With rev-vdW-DF2, we obtain for the reaction AlH(dmap)* → AlH* + dmap* on Al/Ni-terminated NiAl(110) (dmap: 1-dimethylamino-2-propoxide) a transition-state Al–N bond length for the bond being broken of 3.39 Å, a ν‡ (magnitude of the imaginary frequency, fixed slab) of 43 1/cm, a transition-state net Bader charge of the adsorbate of -0.03 e and a ZPE difference between transition state and initial state of -0.08 eV.
Calculations on HfCl4 at the OH-terminated 4H-SiC(0001) surface, one OH per topmost Si (intact molecule, surface coverage 1.02 nm^-2) with rev-vdW-DF2//r²SCAN+rVV10 (remark: not checked against measurements; an idealized termination) yield an energy of adsorption, negative when adsorption is favorable of -0.36 eV.
Calculations on an O atom (bonded to 4 Zn; 3.00 Å from the defect) at an O vacancy (charge 0; the missing O was bonded to 2 In, 1 Ga and 1 Zn; nearest metals In at 1.9 Å, Zn at 2.0 Å, Ga at 2.0 Å, In at 2.1 Å and Zn at 3.3 Å) in glassy InGaZnO4 with r²SCAN (remark: not checked against measurements; a learned potential made the glass; with the core hole its sign may differ) yield a ΔEB(O 1s, initial state) with respect to the pristine-film O average of 0.13 eV and an O 1s BE shift (initial state only, same atom, defective minus pristine) of 0.02 eV.
With LAK on r²SCAN geometries, we obtain for InAs (F-43m) with Si replacing 1.56% of the In atoms (2.8×10²⁰ cm⁻³) (periodically repeated neutral impurity, at the pure host's r2SCAN+rVV10 lattice constants, SOC not included) (remark: the same calculation in HSE06 missed its lab check; the sampled k-points may miss some valleys) an electron optical mass of 0.248 m₀ and an ωp (unscreened) of 1.24 eV.
With r²SCAN+rVV10, we obtain for Y-doped wurtzite Al0.75Sc0.25N with Y on 8.33% of cation sites ((0001) epitaxial film, +2% biaxial strain, alloy modeled by one Al32Sc12Y4N48 SQS) a Bader charge of Al (average) of 2.49 e, a Bader charge of Y (average) of 1.98 e, a Bader charge of Sc (average) of 1.89 e and a Bader charge of N (average) of -2.30 e.
Calculations on a single Ir adatom at an A step (with a square microfacet), with Sb in every second site of its edge, of Ir(111) with r²SCAN+rVV10 (remark: the adatom is metastable, as it's lower once it enters or rearranges the surface; the added element's arrangement is assumed) yield a minimum Ir distance at the step's foot of 2.52 Å, a q_Bader at the step foot of -0.19 e and a size of the Hirshfeld local spin moment at the step foot of 0.00 μ_B.
With ωB97M-V/SMD//B3LYP-D4, we obtain for the third transition state in the aqueous cleavage of the Si-O bond of Si(OH)2F-OSi(OH)3 (a cluster model of SiO2) by water (helped by H2PO4⁻) (3 further explicit waters, etchant at 1 mol/L, associative path; at this point: H transfer) a Si-O WBO (bond to leaving group) of 0.42, an IAO charge on the central Si atom of 1.91 e and an IAO charge q(O) of the leaving atom of -0.93 e.
With scalar-relativistic r²SCAN, we obtain for the argon–lanthanum neutral-atom pair in isolation (most stable electronic state found within the spin-unrestricted approach) an expectation value of the S² operator with the atoms 0.25 Å apart of 0.76, an expectation value of the S² operator with the atoms 0.3 Å apart of 1.76, an expectation value of the S² operator with the atoms 0.35 Å apart of 1.75, an expectation value of the S² operator with the atoms 0.4 Å apart of 0.77, an expectation value of the S² operator with the atoms 0.45 Å apart of 0.75 and an expectation value of the S² operator with the atoms 0.5 Å apart of 0.76.
Calculations on the band of the antisymmetric C-H stretch of CH3 bonded to N (the lower in wavenumber of 2 such; one mode per cell) at the reacting site after the step O-H* + SiMe2(NMe2)2 → O-SiMe(NMe2)2* + CH4 on amorphous SiO2 with 4.1 OH per nm² (1.5 nm² cell) with r²SCAN+rVV10 (remark: not checked against measurements; one small patch, and a learned potential made the glass; the product may have lower forms) yield an out-of-plane IR intensity per cell of 0.8 km/mol.
Calculations on a Zn atom (bonded to 4 O; 2.54 Å from the defect) at interstitial H (charge -1; as a hydroxyl; nearest metals Zn at 2.5 Å, Zn at 2.5 Å, Zn at 2.6 Å, Zn at 2.6 Å and In at 2.7 Å) in amorphous indium zinc oxide with an atomic In:Zn ratio of 1:2 with r²SCAN (remark: such values missed their lab check; a learned potential made the glass; it may ionize in a larger cell; metals trap two of the electrons, and in HSE06 such forms are almost never as stable as charge +1) yield a ⁶⁷Zn quadrupolar coupling constant C_Q of -17.6 MHz and an asymmetry parameter of the nuclear quadrupole interaction of 0.60.
Calculations on the reaction Ru(CH3NC(CH3)NCH2)(Me-amd)(CO)2* → Ru(Me-amd)(CO)2* + CH3NC(CH3)NCH2* on Ru(10-11) (Me-amd: N,N'-dimethylacetamidinate) with rev-vdW-DF2 (remark: this method puts whole depositions too far uphill) yield a surface reaction energy ΔE, each adsorbate in its own cell of -0.95 eV.
Calculations on interstitial Ti in monoclinic HfO2 in P21/c (net spin 0 μB at charge +4 and 1 μB at charge +3) with HISS (remark: the host also self-traps holes; such barriers missed their lab check, and real ones can be far lower) yield a classical hole-capture energy barrier from the crossing of the configuration-coordinate curves, initial charge +3 of 0.17 eV and a Marcus-theory energy barrier to hole capture, initial charge +3 of 0.14 eV.
Calculations on Ga–O bond cleavage in Ga(OH)2(H2O)-OGa(OH)2(H2O) (a cluster model of Ga2O3) by NH3 in aqueous solution (3 extra explicit H2O, [etchant] = 1 M, incoming ligand coordinates to the metal first) with r²SCAN-D4/SMD//B3LYP-D4 (remark: this method missed its lab check; includes the metal's uptake of water; the metal may hold too few waters; forms with a further bridge, which can be much lower, were left out) yield a Gibbs energy change ΔG for forming the prereaction complex from the separated reactants at 25 °C of -30.9 kJ mol⁻¹, a first transition-state free energy referenced to the reactants at infinite separation (gallium–nitrogen bond formation, 25 °C) of 8.9 kJ mol⁻¹, a ΔG of the intermediate vs. separated reactants (bond intact, new ligand other than H2O on the metal, 25 °C) of -20.5 kJ mol⁻¹, a ΔG of TS2 vs. separated reactants (Ga–O cleavage, 25 °C) of 1.6 kJ mol⁻¹ and a relative free energy of the product complex (PC) at 25 °C, with the sum of the isolated reactants set to zero of -13.8 kJ mol⁻¹.
With r²SCAN, we obtain for the twin lamella with a thickness of 3d (d = interplanar spacing) on (111) in AlP in F-43m (both interfaces combined) a normal displacement across the fault (positive for expansion) of 0.017 Å and an electron potential energy discontinuity at the fault, positive if higher on the cation-face side of 0.067 eV.
Calculations on Ce-doped polar orthorhombic Hf0.25Zr0.75O2 (Pca2₁) with Ce on 6.25% of cation sites (no applied stress, one quasirandom Zr23Hf7Ce2O64 supercell, single-domain homogeneous reversal, Pbcm-mediated, O crossing from one side of the cation planes to the other) with LDA (remark: the same calculation in r2SCAN+rVV10 missed its lab check; real films switch at far lower fields) yield a homogeneous-switching coercive field from the path's steepest slope, forward of 14.8 MV/cm and a backward intrinsic coercive field (maximum-slope estimate from the switching path) of 14.7 MV/cm.
With HSE06, we obtain for a carbon dopant on a nitrogen site (CN) in GaN (remark: a charge may not be stable; not checked against measurements) a highest stable charge state of 1 e and a q_min (lowest stable charge state) of -1 e.
With harmonic transition-state theory on r²SCAN+rVV10//rev-vdW-DF2, we obtain for the reaction H2O* + Br* → HBr* + OH* on Si-terminated hexagonal MoSi2(10-11) (remark: the same calculation in rev-vdW-DF2 missed its lab check on barriers) a log10 of the reverse reaction rate per site in s⁻¹ at unit coverages and 300 °C of 10.8.
With ωB97M-V/SMD//B3LYP-D4 with no outer waters, we obtain for aqueous-phase [In(C2H4NO2)(OH)(H2O)3]+ (distorted octahedral, singlet, ligand bound by 1 amine N and 1 carboxyl O; ligand, in any protonation state: glycinate) an In–ligand Wiberg bond order (carboxyl O donor) of 0.37, a Wiberg bond index (WBI) for In–N(amine) of 0.35, a WBI of the In–O(hydroxide) bond of 0.60, a smallest Wiberg bond order among the In–OH2 bonds of 0.26 and a largest In–water Wiberg bond order of 0.27.
Calculations on N on Si's site next to Te on Si's site in diamond cubic Si in Fd-3m (charge +1, C3v symmetry) with RPBE at r²SCAN's lattice yield a N–Si separation averaged over 3 neighbours of the defect's nitrogen atom (64-site supercell, single-k-point sampling) of 1.851 Å.
With ωB97M-V/SMD//B3LYP-D4, we obtain for Si(GeH3)2(SiH3)-H in water (initial state, bond at the dash not yet attacked) a Si-H WBO (bond to leaving group) of 0.96, an IAO charge on the central Si atom of 0.09 e, an IAO charge q(H) of the leaving atom of -0.10 e, an energy of the highest occupied molecular orbital of -9.526 eV and a LUMO eigenvalue (state may have diffuse character) of 1.182 eV.
With HSE06-D3(BJ)//r²SCAN+rVV10, we obtain for tetrakis(tert-butoxo)hafnium adsorbed on a full inhibitor layer of acetic acid (bound by AcOH + NH2* → C2H3O2* + NH3; 4.3 per nm²), less one molecule per cell, on amorphous Si3N4 with 4.3×10¹⁴ cm⁻² NH2 and 4.3×10¹⁴ cm⁻² NH (simulation cell cross-section 1.16 nm²) (remark: not checked against measurements; crowded by its periodic images; one patch of a glass that a learned potential made; the slab has a lower form) a non-dissociative adsorption energy (negative if bound) of -1.24 eV.
Calculations on an O atom (bonded to 1 Ga and 2 Zn; 3.08 Å from the defect) at an O vacancy (charge 0; the missing O was bonded to 1 In, 1 Ga and 1 Zn; nearest metals In at 1.9 Å, Zn at 2.0 Å, Ga at 2.0 Å, Zn at 3.2 Å and Zn at 3.3 Å) in amorphous In-Ga-Zn oxide (In:Ga:Zn = 1:1:4) with r²SCAN (remark: not checked against measurements; a learned potential made the glass; it may ionize in a larger cell; with the core hole its sign may differ) yield a ΔEB(O 1s, initial state) with respect to the pristine-film O average of 0.26 eV and an O 1s BE shift (initial state only, same atom, defective minus pristine) of 0.02 eV.
Calculations on the etch step Br2(g) → Br and Br, at the surface (Br2 breaking its Br-Br bond) on anatase TiO2(001) without adsorbates (1.28 nm^2 surface supercell) with ωB97M-V//r²SCAN+rVV10 (remark: not checked against measurements) yield a pre-reaction adsorption energy, negative for a bound state of -0.69 eV.
Calculations on c-Ge (Fd-3m) at a substitutional Bi doping level of 6.8×10²⁰ cm⁻³ (atomic fraction 1.56%) (periodic charge-neutral doping, pristine r2SCAN lattice constants, SOC not included, using the L-valley conduction band edge) with LAK on r²SCAN geometries (remark: not checked against measurements) yield an energy separation of the Γ valley from the lowest conduction band minimum in the undoped crystal of 0.032 eV, a dopant-induced change in the offset of the zone-center conduction valley from the band edge of 0.012 eV, an energy of the Δ valley (0.81 of the way from Γ to X) above the conduction band minimum in the undoped host of 0.301 eV and a (EΔ − Ec)_doped − (EΔ − Ec)_undoped for the conduction valley at k = 0.81 ΓX of -0.002 eV.